Calculated properties

* gas-phase dissociation AlMe2(OtBu) → AlMe2 + OtBu: CCSD(T)//ωB97X-D3(BJ) (remark: not checked against measurements) dissociation energy at 0 K 5.19 eV
* gas-phase dissociation LaH(tBu)2 → La(tBu)2 + H: r2SCAN-D4//ωB97X-D3(BJ) (remark: not checked against measurements) dissociation energy at 0 K 2.78 eV